Computed values

According to r²SCAN, Ba8Sr3CaW4O24 (P-1) has an average volume per atom of 15.6 Å3/atom. According to r²SCAN, TaMnB3 (Cmcm) has a relative change in magnetic moment per unit volumetric strain, (dM/M)/(dV/V) of 2.08 and a bulk modulus −V(∂P/∂V) of 265 GPa.